DFT results

At the r2SCAN+rVV10 level, Cl substituting for Co at the coincidence interface of B20 CoSi(001) with two sheets of graphene (substituting on the most open Co site, one solute atom per 0.77 nm², matched at 4:15 surface cells, rotated by 15°, graphene strained by 0.8% and -3%) (remark: not checked against measurements; an idealized interface, with no sites tried inside the graphene; may not be fully relaxed; the host has moments that may be an artifact; the interface was relaxed in a higher electronic state; the solute relaxes over 1 Å off that site) shows a segregation energy from substitutional solution in the CoSi bulk (negative when the solute is bound) of -6.12 eV.

At the r²SCAN level, S substituting for Co at the coincidence interface of B20 CoSi(001) with Ta-terminated WC-type TaN(0001) (substituting on the most compressed Co site, one solute atom per 1.54 nm², matched at 8:21 surface cells, rotated by 0°, TaN strained by -0.5% and -1.5%) (remark: not checked against measurements; an idealized interface, with no sites tried inside the TaN; the host has moments that may be an artifact; the interface was relaxed in a higher electronic state; the solute relaxes over 1 Å off that site) shows a segregation energy from substitutional solution in the CoSi bulk (negative when the solute is bound) of -1.44 eV.

At the r²SCAN level, Al on the Si sublattice at the coincidence-site interface of B20 CoSi(001) and O-terminated α-quartz SiO2(0001) (substituting for Si on the interface plane, one solute atom per 1.54 nm², matched at 8:7 surface cells, rotated by 0°, SiO2 strained by 2.9% and 1.8%) (remark: not checked against measurements; an idealized interface, with no sites tried inside the SiO2; the partner has distorted; the host has moments that may be an artifact; the interface was relaxed in a higher electronic state; the solute relaxes over 1 Å off that site) shows a segregation energy from substitutional solution in the CoSi bulk (negative when the solute is bound) of -0.62 eV.

According to GGA-PBEsol, Co substituting for Si at the coincidence interface of B20 CoSi(001) with Ti(0001) (one antisite atom per 1.15 nm², matched at 6:15 surface cells, rotated by 0°, Ti strained by 3.4% and -0.5%) (remark: not checked against measurements; an idealized interface, with no sites tried inside the Ti; the partner has distorted; a lower structure may exist; the interface was relaxed in a higher electronic state) has a segregation energy at the most stable site, relative to a substitutional site in bulk CoSi (negative = favorable segregation) of -0.62 eV.

According to r²SCAN, C substituting for Si at the coincidence interface of B20 CoSi(001) with Ti-terminated TiN(111) (substituting on the most open Si site, one solute atom per 1.15 nm², matched at 6:15 surface cells, rotated by 0°, TiN strained by 1.5% and -2.4%) (remark: not checked against measurements; an idealized interface, with no sites tried inside the TiN; may not be fully relaxed; the host has moments that may be an artifact; the interface was relaxed in a higher electronic state; the solute relaxes over 1 Å off that site) has a segregation energy from substitutional solution in the CoSi bulk (negative when the solute is bound) of -1.62 eV.

At the GGA-PBEsol level, S substituting for Si at the coincidence interface of B20 CoSi(001) with Ru(0001) (0.96 nm² of interface per solute atom, supercell with 5:15 surface cells, rotation angle 11.6°, in-plane strains in Ru of 2.5% and -1.4%) (remark: not checked against measurements; an idealized interface, with no sites tried inside the Ru; the interface was relaxed in a higher electronic state) shows a segregation energy at the most stable site, relative to a substitutional site in bulk CoSi (negative = favorable segregation) of -1.09 eV.